{"compound": "NbB2 on InP(100)", "method": "r2SCAN with HSE06 band edges", "remark": "this method failed a lab check: a barrier's change between two contacts on one III–V crystal; this method failed a lab check: a barrier's change between two nitrides or other such compounds on Si or Ge", "n-SBH [eV]": 0.24, "p-SBH [eV]": 1.10}